First-principles data

Task: estimate the vdW-DF result for MgO (11-20) (space group P63mc) (4.9 Å film).
Answer: E_vac − E_CBM 2.4 eV
As measured, MgO (rocksalt, Fm-3m) has an electron affinity of 0.85 eV (300 K).

Task: estimate the PBEsol result for Ag2InTm (110) (space group Fm-3m) (9.7 Å film).
Answer: average nearest-neighbor distance 2.921 angstrom, distance between the top and bottom atomic planes of the slab 8.086 angstrom and minimum distance between any two atoms 2.886 angstrom

Task: estimate the LDA result for substitutional Mn on the Pb site in PbSe2 (space group I4/mcm) (1 in 8).
Answer: calculated E_gap (HOMO-LUMO) 0.000 eV

Task: estimate the LDA result for a two-dimensional structure of AsSiTe2Ti2.
Answer: D(E) averaged from about 0.4 eV below to about 0.4 eV above EF 0.368 states/eV per atom

Task: estimate the PBEsol result for Ge4SiSn3 (space group Amm2).
Answer: D(E) averaged from about 0.4 eV below to about 0.4 eV above EF 0.113 states/eV per atom

Task: estimate the HSE06 result for substitutional Ru on the Ir site (12-fold site) in GeIr3 (space group I4/mcm) (16.7% Ru).
Answer: D(E) averaged from about 0.4 eV below to about 0.4 eV above EF 0.451 states/eV per atom

Q: What does RS-DDH give for substitutional W on the Cd site in CdP2Si chalcopyrite (1 in 8) (remark: doubtful)?
A: The calculated largest Eg near the Fermi energy is 0.812 eV.
As measured, undoped CdP2Si (chalcopyrite, I-42d) has a band gap of 2.21 eV.

Q: What does vdW-DF-C09 give for substitutional Tl on the Ga site in BiGaPt2Zr2 (space group I-42d) (1 in 4)?
A: The calculated largest Eg near the Fermi energy is 0.886 eV and the calculated E_gap (HOMO-LUMO) is 0.886 eV.